Simulation summary

| formula | case | method | remark | result |
|---|---|---|---|---|
| CH3C(CH2)N adsorbed on Al-terminated θ-CuAl2(001) | - | rev-vdW-DF2 | - | net QTAIM charge on the adsorbate -1.69 e; adsorption-induced work function change at a coverage of one adsorbate per 1.46 nm² -0.30 eV; harmonic ν_max of the adsorbate 3084 cm⁻¹ |
| Ta((CH3)3CN)(HN(CH3)2)(N(CH3)2)2(NH2) adsorbed on N-terminated ε-TaN(10-11) | - | rev-vdW-DF2 | - | net QTAIM charge on the adsorbate -0.47 e; adsorption-induced work function change at a coverage of one adsorbate per 1.96 nm² -1.02 eV; harmonic ν_max of the adsorbate 3458 cm⁻¹ |
| HBr on mono-Cl-terminated Ge(100)-(2×1), both dimer atoms carrying one Cl each | non-dissociative adsorption, θ = 0.78 nm⁻² | r2SCAN+rVV10 | - | net atoms-in-molecules (Bader) charge on the adsorbate 0.01 e; E_vac(after adsorption) − E_vac(before adsorption) 0.18 eV |
| RuO4 on the (0001) face of β-Si3N4 with surface densities of 6.0 nm⁻² F and 6.0 nm⁻² NH | non-dissociative adsorption, θ = 0.67 nm⁻² | r2SCAN+rVV10 | the gap nearly closes, so it's sensitive to the cell and method | net atoms-in-molecules (Bader) charge on the adsorbate -0.01 e; E_vac(after adsorption) − E_vac(before adsorption) -0.06 eV |
| AlMe3 adsorbed on Si0.5Ge0.5(100)-(2×1), with one Cl on each dimer atom | non-dissociative adsorption, θ = 0.82 nm⁻² | r2SCAN+rVV10 | one random arrangement of the alloy; at best metastable, as a reacted form is lower in r2SCAN+rVV10 | net atoms-in-molecules (Bader) charge on the adsorbate 0.02 e; E_vac(after adsorption) − E_vac(before adsorption) 0.24 eV |
| atomic N adsorbed on Ir(211) precovered with 11.0 F per nm² | 1.09 nm² cell | rev-vdW-DF2 | the layer rearranges into a higher form than its reference, and a lower one may exist | net QTAIM charge on the adsorbate -0.53 e; adsorption-induced work function change 0.14 eV; harmonic ν_max of the adsorbate 695 cm⁻¹ |
| GaCl3 adsorption complex on hydroxylated wz-ZnO(10-10) (3.0 terminal OH/nm², 3.0 bridging OH/nm², 3.0 H2O/nm²) | non-dissociative adsorption, θ = 0.75 nm⁻² | r2SCAN+rVV10 | a bond of the surface opens | net atoms-in-molecules (Bader) charge on the adsorbate -0.14 e; E_vac(after adsorption) − E_vac(before adsorption) 1.15 eV |
| CH2NH2* on N/Ti-terminated TiN(100) | - | rev-vdW-DF2 | - | net QTAIM charge on the adsorbate -0.48 e; adsorption-induced work function change at a coverage of one adsorbate per 1.07 nm² -0.16 eV; harmonic ν_max of the adsorbate 3419 cm⁻¹ |